compound & symmetry & case & functional & lattice parameter a [Å] & unit cell dimension b [Å] & c [Å] & ρ [g/cm^3] & average nearest-neighbour interatomic distance [Å] & minimum distance from Nb to its nearest neighbors [Å] \\
\hline
NbGeO4 & Cmmm & -2% biaxial strain in the (001) plane & r2SCAN & 6.415 & 6.522 & 2.958 & 6.159 & 1.891 & 1.981 \\